Calculated properties

intermetallic LaAuPd2 (space group #160) (lattice fixed to that of LaAuCu2) was studied in r2SCAN meta-GGA, where its density of states within about 0.2 eV of the Fermi level equals 0.557 states/eV per atom and its mean Fermi velocity equals 3.844 10⁵ m/s.